DFT results

[HSE06] ordered ZnSnAs0.5PSb0.5 (P1, no. 1) (remark: doubtful: it includes the strain energy of another functional's geometry): alloy formation enthalpy from the C2 parent compounds Zn2Sn2As3Sb and Zn2Sn2P3Sb = -2.732 meV/atom